Calculated properties

| Compound | Symmetry | Theory | Remark | Result |
|---|---|---|---|---|
| NiPdGe | Pnma | DFT-r2SCAN | the crystal is unstable | negative of the reaction energy (−ΔEr) with solid S 0.66 eV per S atom |
| Pd6GaSb2 | P-62m | DFT-r2SCAN | - | negative of the reaction energy (−ΔEr) with solid S 0.53 eV per S atom; first-stage gravimetric S uptake capacity 7.3 % |
| Pd3Te | I-4 | DFT-r2SCAN | the crystal is unstable | negative of the reaction energy (−ΔEr) with solid S 0.95 eV per S atom |
| chalcopyrite-type copper iron selenide | - | DFT-r2SCAN | the crystal is unstable | negative of the reaction energy (−ΔEr) with solid S 0.36 eV per S atom |
| NiPdAs | P4/nmm | DFT-r2SCAN | the crystal is unstable | negative of the reaction energy (−ΔEr) with solid S 1.15 eV per S atom |